DFT results

When an O atom (bonded to C and Ti, and to Al of the surface; O-C 1.44 Å, O-Ti 1.99 Å, O-surface Al 1.89 Å) of intact adsorbed Ti(OiPr)4 on amorphous Al₂O₃ bearing 7.2 OH groups per square nanometer (θ = 0.45 nm⁻²) is calculated with HSE06 ΔSCF on r2SCAN+rVV10 geometries (remark: its lab check passed, but had no case like this; one small patch, and a learned potential made the glass; the surface is metastable, as it has a lower form; a bond of the surface opens), the core-level O 1s binding energy (from the vacuum level of the adsorbate-free surface, calibrated to one measured line) is 536.84 eV and the core-level O 1s binding-energy shift (relative to the substrate's own line) is 0.85 eV.